Simulation summary

Ba<sub>2</sub>CuIn (Fm-3m)
functional: PET-OMAD-S (machine-learned potential)
bulk modulus: 24 GPa

double perovskite Ba<sub>2</sub>ScTaO<sub>6</sub>
functional: PET-OMAD-S (machine-learned potential)
bulk modulus: 154 GPa

Zr<sub>2</sub>CSi (Pmc2<sub>1</sub>)
functional: PBEsol
bulk modulus: 181 GPa

Mo<sub>4</sub>Ni<sub>3</sub> (P6/mmm)
functional: PBEsol
bulk modulus: 271 GPa

Al<sub>2</sub>SbBi (I-42d)
functional: PBEsol
bulk modulus: 48 GPa

LuBi3O4Br4 (I4mm)
functional: rVV10
bulk modulus: 42 GPa

Nb<sub>2</sub>Ti<sub>2</sub>GeSi (P4mm)
functional: PBEsol
bulk modulus: 173 GPa

TlNbO4 (P2/c)
functional: SevenNet-l3i5 (machine-learned potential)
bulk modulus: 125 GPa